1. cyclo[C(C(CH)(CH3))CHCHC(CH3)CHCH](ads) on Ru(0001): rev-vdW-DF2 d_min(C–Ru), adsorbate C to surface Ru 2.06 Å, maximum C–C bond distance in the adsorbate 1.51 Å